Computed values

At the r²SCAN level, Zr$_2$Rb$_5$F$_{13}$ in C2/m shows a calculated direct gap E$_g$^dir of 7.06 eV.